Calculated properties

compound  symmetry  case  functional  remark  result
Zr<sub>3</sub>Te  Pm-3m  keeping the Ti<sub>3</sub>Te lattice  LDA  doubtful  mean Fermi velocity 4.314 10⁵ m/s
ZnCa<sub>3</sub>  Pm-3m  keeping the Ca<sub>3</sub>Mg lattice  r2SCAN-L  doubtful  mean Fermi velocity 3.382 10⁵ m/s
Pd3In  Pm-3m  -1.5% biaxial strain in the (111) plane  HSE06  -  mean Fermi velocity 5.196 10⁵ m/s; energy relative to the unstrained cell 6.073 meV/atom; mean in-plane stress, positive in tension -4.217 GPa
Zn<sub>3</sub>Ti  P4/mmm  -  vdW-DF3-opt2  doubtful  mean Fermi velocity 4.957 10⁵ m/s
Ti3Ga  Pm-3m  -  WC  doubtful  mean Fermi velocity 1.991 10⁵ m/s
Ag<sub>3</sub>Pd  Pm-3m  -  r2SCAN  -  mean Fermi velocity 9.818 10⁵ m/s; Drude plasma energy (mean over directions) 7.415 eV; resistivity times mean free path, ρλ (mean over directions) 9.997 10⁻¹⁶ Ω m²
MnCrNb<sub>2</sub>  Fm-3m  -  vdW-DF-C09  doubtful  mean Fermi velocity 4.035 10⁵ m/s
YSr<sub>2</sub>  I4/mmm  -  LDA  -  mean Fermi velocity 1.632 10⁵ m/s
AlAu<sub>3</sub>  P4/mmm  -  LDA (VWN)  doubtful  mean Fermi velocity 10.40 10⁵ m/s
PtSb<sub>2</sub>  Fm-3m  -  HSE03  doubtful  mean Fermi velocity 8.300 10⁵ m/s
ZnCuHfSc  P4mm  -  PBEsol  doubtful  mean Fermi velocity 1.986 10⁵ m/s
Au2TiAl  P4/mmm  -  r2SCAN+D3(BJ)  doubtful  mean Fermi velocity 6.018 10⁵ m/s